Simulation summary

## Au₂SrP (I4̄m2)
r2SCAN results
average Bader volume per Sr atom: 18.6 Å^3
average Bader volume per Au atom: 27.7 Å^3
average Bader volume per P atom: 18.1 Å^3

## Zn₆PtMg₂ (C2/m)
r2SCAN results
average Bader volume per Mg atom: 6.4 Å^3
average Bader volume per Pt atom: 30.2 Å^3
average Bader volume per Zn atom: 16.6 Å^3

## Mn₃O₅F (P1̄)
r2SCAN+U results
average Bader volume per Mn atom: 7.0 Å^3
average Bader volume per O atom: 11.3 Å^3
average Bader volume per F atom: 10.8 Å^3

## C₁₉H₁₇NS (P1̄)
r2SCAN+rVV10 results
average Bader volume per C atom: 10.5 Å^3
average Bader volume per H atom: 6.5 Å^3
average Bader volume per N atom: 15.9 Å^3
average Bader volume per S atom: 28.2 Å^3

## In₂Pt₉Hf (P4/mmm)
r2SCAN results
average Bader volume per Hf atom: 11.2 Å^3
average Bader volume per Pt atom: 17.4 Å^3
average Bader volume per In atom: 12.9 Å^3

## Nb3WMo4 (P4/mmm)
r2SCAN results
average Bader volume per Nb atom: 14.7 Å^3
average Bader volume per W atom: 18.0 Å^3
average Bader volume per Mo atom: 17.4 Å^3

## InAg₈Ca₃ (R3m)
r2SCAN results
average Bader volume per Ca atom: 14.9 Å^3
average Bader volume per Ag atom: 22.9 Å^3
average Bader volume per In atom: 27.0 Å^3

## Co₂NbP (Pnma)
r2SCAN results
average Bader volume per Nb atom: 12.8 Å^3
average Bader volume per Co atom: 11.2 Å^3
average Bader volume per P atom: 13.1 Å^3

## SnK (I4₁/acd)
r2SCAN results
average Bader volume per K atom: 26.0 Å^3
average Bader volume per Sn atom: 50.7 Å^3

## Cu₈Rh (I4/mmm)
r2SCAN results
average Bader volume per Rh atom: 15.5 Å^3
average Bader volume per Cu atom: 11.3 Å^3

## InNiHo (P6̄2m)
r2SCAN results
average Bader volume per Ho atom: 16.7 Å^3
average Bader volume per Ni atom: 19.3 Å^3
average Bader volume per In atom: 22.8 Å^3

## PuNiCsS₃ (Cmcm)
r2SCAN+rVV10 results
average Bader volume per Cs atom: 35.7 Å^3
average Bader volume per Ni atom: 13.0 Å^3
average Bader volume per Pu atom: 18.7 Å^3
average Bader volume per S atom: 28.7 Å^3

## CsTlPo2 (I4/mcm)
r2SCAN+rVV10 results
average Bader volume per Cs atom: 36.5 Å^3
average Bader volume per Tl atom: 30.3 Å^3
average Bader volume per Po atom: 49.7 Å^3

## Cd₂Rh₅La₁₅ (R3m)
r2SCAN results
average Bader volume per La atom: 29.4 Å^3
average Bader volume per Rh atom: 30.1 Å^3
average Bader volume per Cd atom: 33.9 Å^3

## LaRbCs₂Cl₆ (C2/m)
r2SCAN+rVV10 results
average Bader volume per Cs atom: 41.3 Å^3
average Bader volume per Rb atom: 27.5 Å^3
average Bader volume per La atom: 20.5 Å^3
average Bader volume per Cl atom: 38.4 Å^3

## ThLi₂K₂S₄ (C2/m)
r2SCAN results
average Bader volume per K atom: 22.4 Å^3
average Bader volume per Li atom: 3.5 Å^3
average Bader volume per Th atom: 20.8 Å^3
average Bader volume per S atom: 36.6 Å^3

## Mg₄YSr₃ (P4/mmm)
r2SCAN results
average Bader volume per Sr atom: 25.3 Å^3
average Bader volume per Y atom: 26.7 Å^3
average Bader volume per Mg atom: 43.0 Å^3

## Au₂AgY₃ (P4/mmm)
r2SCAN results
average Bader volume per Y atom: 16.1 Å^3
average Bader volume per Ag atom: 29.6 Å^3
average Bader volume per Au atom: 30.9 Å^3

## Cs5IBr4 (Immm)
r2SCAN+rVV10 results
average Bader volume per Cs atom: 41.4 Å^3
average Bader volume per I atom: 61.1 Å^3
average Bader volume per Br atom: 49.4 Å^3

## ZnCd₂NaF₈ (Cmmm)
r2SCAN results
average Bader volume per Na atom: 8.4 Å^3
average Bader volume per Cd atom: 14.3 Å^3
average Bader volume per Zn atom: 7.7 Å^3
average Bader volume per F atom: 15.3 Å^3

## MnCr₁₄V (Cmmm)
r2SCAN results
average Bader volume per V atom: 11.5 Å^3
average Bader volume per Cr atom: 13.1 Å^3
average Bader volume per Mn atom: 14.0 Å^3

## GdGa6 (P4/nbm)
r2SCAN results
average Bader volume per Gd atom: 18.9 Å^3
average Bader volume per Ga atom: 19.1 Å^3

## RuLa₂Ge₃ (Fmmm)
r2SCAN results
average Bader volume per La atom: 22.6 Å^3
average Bader volume per Ru atom: 24.2 Å^3
average Bader volume per Ge atom: 23.0 Å^3

## NiCoSc₄ (C2/c)
r2SCAN results
average Bader volume per Sc atom: 14.4 Å^3
average Bader volume per Co atom: 25.6 Å^3
average Bader volume per Ni atom: 32.5 Å^3

## MoW₂Te₂S₄ (P6̄m2)
r2SCAN+rVV10 results
average Bader volume per W atom: 13.3 Å^3
average Bader volume per Mo atom: 15.0 Å^3
average Bader volume per Te atom: 26.9 Å^3
average Bader volume per S atom: 23.3 Å^3

## NiBiRbCl₆ (P312)
r2SCAN+U+rVV10 results
average Bader volume per Rb atom: 28.7 Å^3
average Bader volume per Bi atom: 20.5 Å^3
average Bader volume per Ni atom: 10.3 Å^3
average Bader volume per Cl atom: 32.6 Å^3

## Ag₄ScY (P4/mmm)
r2SCAN results
average Bader volume per Y atom: 15.6 Å^3
average Bader volume per Sc atom: 11.6 Å^3
average Bader volume per Ag atom: 23.0 Å^3

## CoTa₂B₂ (P4/mbm)
r2SCAN results
average Bader volume per Ta atom: 12.2 Å^3
average Bader volume per Co atom: 11.6 Å^3
average Bader volume per B atom: 9.9 Å^3

## CaRh3Sn2 (P6mm)
r2SCAN results
average Bader volume per Ca atom: 14.8 Å^3
average Bader volume per Rh atom: 21.4 Å^3
average Bader volume per Sn atom: 20.3 Å^3

## La₆SiSb₂Te₃ (C2/m)
r2SCAN+rVV10 results
average Bader volume per La atom: 24.5 Å^3
average Bader volume per Si atom: 38.5 Å^3
average Bader volume per Sb atom: 43.6 Å^3
average Bader volume per Te atom: 43.9 Å^3

## Rb3Tl3CdBr8 (R-3m)
r2SCAN+rVV10 results
average Bader volume per Rb atom: 28.7 Å^3
average Bader volume per Tl atom: 33.6 Å^3
average Bader volume per Cd atom: 17.5 Å^3
average Bader volume per Br atom: 40.9 Å^3

## ZnRhNiGe (I4̄m2)
r2SCAN results
average Bader volume per Ni atom: 11.4 Å^3
average Bader volume per Rh atom: 15.9 Å^3
average Bader volume per Zn atom: 10.4 Å^3
average Bader volume per Ge atom: 13.3 Å^3